compound, symmetry, case, functional, result
hexagonal NaBaP, P-62m, -, r2SCAN+rVV10, magnetic moment 0.00 μ_B/atom
tetragonal BaRuH8, I-4m2, -, "PBEsol, harmonic", "lowest zone-centre optic phonon wavenumber calculated with PBEsol (negative when imaginary) 84 cm⁻¹; PBEsol wavenumber of the highest mode at q = 0 with no LO-TO correction 2003 cm⁻¹; lowest phonon frequency at cell-doubling q-points (PBEsol, negative if imaginary) -19 cm⁻¹; largest imaginary phonon frequency from PBEsol (shown as negative, 0 if none) -19 cm⁻¹; PBEsol highest phonon frequency ω_max 2018 cm⁻¹"
Na2Mn(SO4)F2, P-1, -, r2SCAN, cell volume per atom 12.6 A^3/atom
monoclinic CsAgCoF5, C2/c, transition: Néel, r2SCAN fit to orders, molecular-field Néel point (fit to ordered spin states) 187 K; Curie–Weiss temperature ΘCW from exchange parameters fitted to magnetic orderings -189 K; magnon band width W_mag (fit to spin configurations) 24 meV; magnon velocity vm by energy-mapping analysis 13.7 km/s
rhombohedral ZrAl4C4, R3m, -, r2SCAN, cell volume per atom 11.8 A^3/atom
triclinic Mn2RhTiO6, P1, -, r2SCAN+U, ρ 5.53 g/cc
trigonal CaAlSiH, P3m1, -, r2SCAN+rVV10, cell volume per atom 17.3 A^3/atom
Na4NiOF4, P4/nmm, -, r2SCAN+U, magnetic moment 0.00 μ_B/atom